Simulation summary

Q: What does transition-state theory on rev-vdW-DF2//r2SCAN+rVV10 give for tetrakis(dimethylamido)titanium adsorbed on a full inhibitor layer of bis(dimethylamino)dimethylsilane (bound by SiMe2(NMe2)2 + H* → SiC4H12N* + C2H7N; 2.1 per nm²) on amorphous SiO2 with 4.1 OH per nm² (1.45 nm² cell, gas at 10 Pa) (remark: not checked against measurements; one patch of a glass that a learned potential made; the slab has a lower form; with estimated vibrations)?
A: The log10 of the fractional coverage of physisorbed or chemisorbed intact molecules in equilibrium with the gas at 250 °C, not counting reactions is -9.6.